Simulation summary

We ran r2SCAN on O at the (101̄2)[12̄10] symmetric tilt grain boundary of hcp Ru (interstitial site of lowest energy, 1 impurity atom per 0.69 nm²) (remark: this method missed its lab check) and found that its E_seg relative to an interstitial site in bulk Ru (negative if bound) is -1.27 eV.
We ran r2SCAN+rVV10//rev-vdW-DF2 on a (111) slab of IrSi (iridium monosilicide) (Pnma, no. 62) (outer planes as cut: Ir/Si/Ir/Si2 at depths of 0.0/0.8/1.1/1.2 Å, axes: 5.6 × 3.3 × 6.3 Å) (remark: not checked against measurements) and found that its E_surf is 2.35 J/m².